DFT results

compound; space group; case; functional; remark; result
CoNi4Fe3; I4/mmm; -; PBEsol+DMFT; -; "largest local d moment surviving at long times in the paramagnet 2.277 μ_B; instantaneous d-shell moment (maximum over sites) 2.595 μ_B"
tetragonal IrCoSi; No. 129; -; PBEsol+DMFT; -; "largest local d moment surviving at long times in the paramagnet 0.311 μ_B; instantaneous d-shell moment (maximum over sites) 1.410 μ_B; quasiparticle mass enhancement 1.321"
IrMoO5; Amm2; at 6 GPa; PBEsol+DMFT; -; "largest local d moment surviving at long times in the paramagnet 0.084 μ_B; instantaneous d-shell moment (maximum over sites) 1.580 μ_B; quasiparticle mass enhancement 1.036"
Ta2W9Mo; P-3m1; -0.8% biaxial strain in the (11-20) plane; PBEsol+DMFT; -; "largest local d moment surviving at long times in the paramagnet 0.000 μ_B; instantaneous d-shell moment (maximum over sites) 1.709 μ_B; quasiparticle mass enhancement 1.006"
monoclinic FeCo3Pd3; No. 8; -; PBEsol+DMFT; -; "largest local d moment surviving at long times in the paramagnet 2.630 μ_B; instantaneous d-shell moment (maximum over sites) 2.840 μ_B"
orthorhombic Fe3CoPt2Ni2; No. 47; under uniaxial strain of +1.5% in the [100] direction; PBEsol+DMFT; -; "largest local d moment surviving at long times in the paramagnet 2.437 μ_B; instantaneous d-shell moment (maximum over sites) 2.713 μ_B"
tetragonal CoNiCu; No. 129; -; PBEsol+DMFT; -; "largest local d moment surviving at long times in the paramagnet 0.936 μ_B; instantaneous d-shell moment (maximum over sites) 1.654 μ_B; quasiparticle mass enhancement 2.373"
orthorhombic Sc2Ni2Zn; No. 71; (010) in-plane biaxial strain of -2.25%; PBEsol+DMFT; -; "largest local d moment surviving at long times in the paramagnet 0.033 μ_B; instantaneous d-shell moment (maximum over sites) 0.984 μ_B; quasiparticle mass enhancement 1.083"
orthorhombic Mn5Ga; No. 65; (001) in-plane biaxial strain of +1%; PBEsol+DMFT; -; "largest local d moment surviving at long times in the paramagnet 2.832 μ_B; instantaneous d-shell moment (maximum over sites) 3.163 μ_B"
tetragonal Mo7Pt; No. 123; -; PBEsol+DMFT; -; "largest local d moment surviving at long times in the paramagnet 0.129 μ_B; instantaneous d-shell moment (maximum over sites) 1.768 μ_B; quasiparticle mass enhancement 1.107"
tetragonal Ru4Al; No. 87; -; PBEsol+DMFT; -; "largest local d moment surviving at long times in the paramagnet 0.175 μ_B; instantaneous d-shell moment (maximum over sites) 1.567 μ_B; quasiparticle mass enhancement 1.248"
trigonal Mo2CrRuN4; No. 164; P-3m1 atomic arrangement with 18% mixed pairs; PBEsol+DMFT; -; "largest local d moment surviving at long times in the paramagnet 0.979 μ_B; instantaneous d-shell moment (maximum over sites) 2.123 μ_B; quasiparticle mass enhancement 1.561"
cubic RhBiSe; No. 198; at 6 GPa; PBEsol+DMFT; -; "largest local d moment surviving at long times in the paramagnet 0.012 μ_B; instantaneous d-shell moment (maximum over sites) 1.153 μ_B"
trigonal TiMnCrO6; No. 149; under +2.4% shear between [0001] and [1-100]; PBEsol+DMFT; not the ground state; "largest local d moment surviving at long times in the paramagnet 2.870 μ_B; instantaneous d-shell moment (maximum over sites) 3.083 μ_B"
hexagonal YRu2Hg3; No. 191; -; PBEsol+DMFT; -; "largest local d moment surviving at long times in the paramagnet 0.419 μ_B; instantaneous d-shell moment (maximum over sites) 1.532 μ_B; quasiparticle mass enhancement 1.388"
orthorhombic PdMn2B; No. 63; -; PBEsol+DMFT; not the ground state; "largest local d moment surviving at long times in the paramagnet 1.401 μ_B; instantaneous d-shell moment (maximum over sites) 2.410 μ_B; quasiparticle mass enhancement 3.070"
cubic TaCoGe; No. 215; -; PBEsol+DMFT; -; "largest local d moment surviving at long times in the paramagnet 0.059 μ_B; instantaneous d-shell moment (maximum over sites) 1.426 μ_B; quasiparticle mass enhancement 1.096"
rhombohedral TiBi2FeO6; No. 146; -; PBEsol+DMFT; -; "largest local d moment surviving at long times in the paramagnet 3.800 μ_B; instantaneous d-shell moment (maximum over sites) 3.831 μ_B"
Fe7InN2; Fm-3m; -0.75% biaxial strain in the (001) plane; PBEsol+DMFT; -; "largest local d moment surviving at long times in the paramagnet 2.664 μ_B; instantaneous d-shell moment (maximum over sites) 2.854 μ_B"
orthorhombic Cr2Co3Ir3; No. 69; under uniaxial strain of +0.75% in the [100] direction; PBEsol+DMFT; -; "largest local d moment surviving at long times in the paramagnet 0.879 μ_B; instantaneous d-shell moment (maximum over sites) 2.219 μ_B; quasiparticle mass enhancement 1.686"
hexagonal MoS2; No. 187; +3% (0001) biaxial strain, out-of-plane dimension fixed; PBEsol+DMFT; -; "largest local d moment surviving at long times in the paramagnet 0.046 μ_B; instantaneous d-shell moment (maximum over sites) 1.731 μ_B"
monoclinic Ti6Al2PN; No. 12; -; PBEsol+DMFT; -; "largest local d moment surviving at long times in the paramagnet 0.146 μ_B; instantaneous d-shell moment (maximum over sites) 1.645 μ_B; quasiparticle mass enhancement 1.219"
LiScPdGe; P-43m; -; PBEsol+DMFT; -; "largest local d moment surviving at long times in the paramagnet 0.000 μ_B; instantaneous d-shell moment (maximum over sites) 0.775 μ_B; quasiparticle mass enhancement 1.003"
Mg3CrO6; R3; -; PBEsol+DMFT; -; "largest local d moment surviving at long times in the paramagnet 0.058 μ_B; instantaneous d-shell moment (maximum over sites) 1.712 μ_B"